{"formula": "NaSn3P3", "sg": "Pmc21", "case": "temperature: 300, bands: hse06, carriers: holes, doping: 19", "xc": "AMSET without the carriers' screening of phonons (r2SCAN's bands fitted to HSE06's, with spin-orbit coupling)", "hole mobility at 300 K (AMSET) [cm2/V·s]": 39, "AMSET hole mobility along the second-best axis at 300 K [cm2/V·s]": 49, "relative contribution of polar optical phonons to hole scattering in the pure crystal at 300 K [%]": 87, "Fröhlich scattering rate for holes in the pristine material at 300 K [per ps]": 49.2, "hole mobility at p = 10¹⁹ cm⁻³ and 300 K (AMSET) [cm2/V·s]": 26, "σ (p = 10¹⁹ cm⁻³, 300 K, AMSET) [S/cm]": 41}
{"formula": "PbTe", "sg": "P63/mmc", "case": "temperature: 300, bands: hse06, carriers: holes, doping: 19", "measured": "PbTe (halite, Fm-3m): hole mobility = 750 cm²/(V s) (298 K)", "xc": "AMSET without the carriers' screening of phonons (r2SCAN's bands fitted to HSE06's, with spin-orbit coupling)", "hole mobility at 300 K (AMSET) [cm2/V·s]": 1675, "AMSET hole mobility along the second-best axis at 300 K [cm2/V·s]": 2181, "relative contribution of polar optical phonons to hole scattering in the pure crystal at 300 K [%]": 99, "Fröhlich scattering rate for holes in the pristine material at 300 K [per ps]": 20.9, "hole mobility at p = 10¹⁹ cm⁻³ and 300 K (AMSET) [cm2/V·s]": 310, "σ (p = 10¹⁹ cm⁻³, 300 K, AMSET) [S/cm]": 497}
{"formula": "AgScSe₂", "sg": "P-3m1", "case": "temperature: 300, carriers: holes, doping: 19", "xc": "AMSET, without screening, in r2SCAN with spin-orbit coupling", "hole mobility at 300 K (AMSET) [cm2/V·s]": 93, "Seebeck coefficient calculated with AMSET at 300 K and a hole concentration of 10¹⁹ cm⁻³ [μV K⁻¹]": 159, "p-type PF_max (AMSET, 300 K) [μW/(cm K²)]": 2.8}
{"formula": "Tl4CaTe3", "sg": "I4/mcm", "case": "temperature: 300, bands: hse06, carriers: holes, doping: 19", "xc": "AMSET without the carriers' screening of phonons (r2SCAN's bands fitted to HSE06's, with spin-orbit coupling)", "hole mobility at 300 K (AMSET) [cm2/V·s]": 198, "AMSET hole mobility along the second-best axis at 300 K [cm2/V·s]": 166, "relative contribution of polar optical phonons to hole scattering in the pure crystal at 300 K [%]": 99, "Fröhlich scattering rate for holes in the pristine material at 300 K [per ps]": 53.9, "hole mobility at p = 10¹⁹ cm⁻³ and 300 K (AMSET) [cm2/V·s]": 151, "σ (p = 10¹⁹ cm⁻³, 300 K, AMSET) [S/cm]": 242}